With r2SCAN, we obtain for the (100) surface of RbBa2Sr2Ca2H5S4 in C2/m a surface formation energy of 0.34 J/m^2.
With r2SCAN+rVV10, we obtain for orthorhombic CsAsS6 in Pmn2_1 (non-spin-polarized) a formation energy of -0.39 eV atom⁻¹.
Calculations on the (0001) surface of ThOsAlH2 in P63/mmc with r2SCAN yield a surface formation energy of 1.37 J/m^2.
With r2SCAN, we obtain for orthorhombic cadmium hafnate (CdHfO3) in Pnma a bulk modulus of 189 GPa.
With r2SCAN+rVV10, we obtain for the (001) surface of orthorhombic InIr3Te2S3 in P2_12_12_1 a surface formation energy of 1.20 J/m^2.
With HSE06, we obtain for orthorhombic Rb2Zn2ThSe3S2 in Cmcm a calculated bandgap of 2.19 eV.
Calculations on Ta2CS in P63/mmc with r2SCAN yield a formation energy of -0.81 eV atom⁻¹.
Calculations on DyOBr in P4/nmm with r2SCAN (remark: 4f levels left out) yield a calculated smallest direct gap of 5.06 eV.